Simulation summary

Task: estimate the DFT-r2SCAN result for ordered In0.5Ga0.5N (space group P3m1, no. 156).
Answer: average volume per atom 14 Å³ per atom

Task: estimate the DFT-PBEsol result for Na2La4Ta2S11O (space group P1).
Answer: average volume per atom 22 Å³ per atom